First-principles data

Formula, Space group, Theory, Remark, Result
Sr2CoMoO6, P-1, r²SCAN+U, -, net magnetic moment 0.0 μB/atom
Sr2CrPaS6, P2_1/c, r2SCAN, without LO-TO splitting, highest zone-center phonon frequency 394 cm-1